Calculated properties

[B2GP-PLYP-D3(BJ)//ωB97X-D3(BJ)] vapor-phase RhI(CO)3 splitting into neutral RhI(CO)2 and CO fragments (remark: not checked against measurements): 0 K bond dissociation energy = 1.53 eV
[PBEsol on r²SCAN geometries] initially adsorbate-free TiN(100) slab with Cl added at an areal density of 11.2 nm⁻², recoil ejection of Cl from the surface, T = 0 K, cell area A = 0.71 nm², outward recoil ⊥ surface, outermost Cl bound to 1 surface Ti (remark: not checked against measurements): energy cost of removing a neutral chlorine atom with all atomic positions fixed = 3.65 eV